First-principles data

* Ni3In (Pm-3m), (311) surface, 6.7 Å film: HSE06 density of states within about 0.2 eV of the Fermi level 0.266 states/eV per atom, spin polarisation near the Fermi level -12.10 %, largest spin moment on one atom 0.993 μB
* Al2 Fe1 Rh1 (P4/mmm, #123), (110) surface plane, thickness t = 8.2 Å: optB88-vdW magnetic moment 0.47 μB per atom
* Sr2Pt5Ag5 (Pmmm), Ni substituting for Pt (next to 5 Ag and 3 Pt), 1 in 10: r2SCAN+rVV10 density of states within about 0.4 eV of the Fermi level 0.404 states/eV per atom
* Hg1 La1 Pd4 (F-43m, #216): PBEsol+DMFT largest lasting moment of a d shell in the paramagnet 0.031 μB, largest instantaneous moment of a d shell 0.664 μB, mass enhancement of the quasiparticles 1.062
* MnIrPt2 (P4/mmm), neutral Mn-on-Ir antisite, 32-atom cell, from the pure elements: PBEsol (remark: doubtful: the run may have ended in a false, metastable or unconverged electronic or spin state) formation energy -0.10 eV
* In1 Sb1 Sn2 (I-42d, #122): mBEEF (remark: doubtful: it includes the strain energy of another functional's geometry) formation energy 0.00 eV per atom
* Al5 Ga1 (P-3m1, #164), Pb substitutional on Ga, 1/4 substitution: MS2 (remark: doubtful: it includes the strain energy of another functional's geometry) substitution energy 1.30 eV
* Ag2 F8 Rh1 (C2/m, #12): r²SCAN (remark: doubtful: it relaxed to a cell whose proportions differ from the given one's by over 8%) volume 13.9 Å³ per atom
* Bi2 Pd1 (Fm-3m, #225), neutral Pd antisite on the Bi site, Pd-rich limit, 24-atom supercell: r²SCAN formation energy 0.48 eV
* Ca2MgPt4Al3 (P-4m2), Pb substituting for Mg, 1 in 4: r²SCAN density of states within about 0.4 eV of the Fermi level 0.456 states/eV per atom
* Ag2 Al1 Y4 Zn1 (R-3m, #166): rev-vdW-DF2 density of states within about 0.2 eV of the Fermi level 0.958 states/eV per atom
* C5 Si4 W1 (R3m, #160), Nb substitutional on W, 1/4 substitution: mBEEF density of states within about 0.4 eV of the Fermi level 0.195 states/eV per atom
* Al4 Ca1 Mg8 (C2/m, #12), neutral vacancy on the Mg sublattice (12-fold site), 26-atom cell, chemical potentials of the pure elements: LAK (remark: doubtful: it includes the strain energy of another functional's geometry) formation energy 0.96 eV
* Co7 Nb2 (C2/m, #12), (001) surface plane, thickness t = 17.5 Å: PET-OMat-S (machine-learned potential) (remark: doubtful) surface energy 2.45 J/m²
* ordered PbS0.6Se0.4 (I4/mmm, #139): r²SCAN volume 27.8 Å³ per atom
* Ag1 Pt1 Y1 (Cmcm, #63), (010) surface plane, thickness t = 19.0 Å: r2SCAN+SOC surface energy 1.60 J/m²